DFT results

Ca3GdTe4 (Pmmm), (102) surface
functional: r²SCAN
surface energy: 0.36 J/m2

Tb2Co3Ge5(121) slab (#72)
functional: GGA-PBEsol
surface energy: 1.53 J/m2